DFT results

Ti6In2N, (111)-oriented film, ~10 Å thick, indexed on the ordered crystal's axes, outermost In replaced by Al by r²SCAN (remark: doubtful) => workfunction 4.1 eV
Cu2ZnGeS2Te2 [#42], neutral Zn-on-Ge antisite (Zn_Ge), 32-atom cell, μi = μi(pure element) by SOGGA (remark: doubtful: it includes the strain energy of another functional's geometry) => defect formation energy -0.5 eV
Pt4SSe6Te [P1], Sb substituting for S, 1 in 4 by r²SCAN => density of states N(E) averaged over approximately EF ± 0.4 eV 0.210 states/eV per atom
BaCaS2 [P63/mmc], (11-20) surface, 8.3 Å film by r²SCAN+rVV10+SOC => electron affinity (EA) 1.5 eV
Zr3NbC2N2 [#187] by PET-OMat-S (machine-learned potential) => B0 233 GPa
YRuIrSi2 [#119], neutral vacant Ru site (Va_Ru), 25-atom cell, μi = μi(pure element) by PBEsol => defect formation energy 2.2 eV
Cs2OsO2Cl4 [#139], Cl-site S (S_Cl), doped with 25% sulfur by optB88-vdW => net magnetic moment of the simulation cell (spin only) 1 μB, max. atomic spin moment ms 0.552 μB
La3RhIn3Si2 [P31m], Sn substituting for In, 1 in 9 by r²SCAN+SOC => density of states N(E) averaged over approximately EF ± 0.4 eV 0.429 states/eV per atom